CdKICl₂ (Cmcm)
functional: r²SCAN+rVV10
principal EFG component V_zz at the I site: -29.3 ×10²¹ V/m²
η_Q(I): 0.04
absolute value of the nuclear quadrupole coupling constant of iodine: 487 MHz
highest pure quadrupole resonance frequency of iodine: 146 MHz
principal EFG component V_zz at the Cl site: 12.4 ×10²¹ V/m²
η_Q(Cl): 0.04

calcium lanthanum hafnium oxide CaLa₂HfO₆ (R3)
functional: DFT-r2SCAN
principal EFG component V_zz at the Ca site: 1.75 ×10²¹ V/m²
η_Q(Ca): 0.00
absolute value of the nuclear quadrupole coupling constant of calcium: 1.72 MHz
highest pure quadrupole resonance frequency of calcium: 0.369 MHz
principal EFG component V_zz at the Hf site: 7.41 ×10²¹ V/m²
η_Q(Hf): 0.00